Simulation summary

rhombohedral GeSb2Se2Te2 (R3m, #160), 2D sheet, 1-layer-thick film
functional: SCAN
remark: doubtful
valence band maximum below the vacuum level: 5.9 eV

MnP (Pnma), (100) surface, 7.7 Å film
functional: DFT-LDA
remark: doubtful: it includes the strain energy of another functional's geometry
surface energy γ: 3.1 J m⁻²